First-principles data

Rh₃Co₄Pt (space group Pmm2, no. 25) was studied in mBEEF, where its N(E) within ~0.2 eV of EF equals 0.877 states/eV per atom, its spin polarization near EF equals -28.67 % and its maximum site-projected spin moment equals 2.103 μ_B. ZrFe₂In (space group P4/mmm, no. 123) was studied in DFT-LDA, where its lowest zone-center optical phonon frequency (negative if imaginary) equals 133.3 cm⁻¹.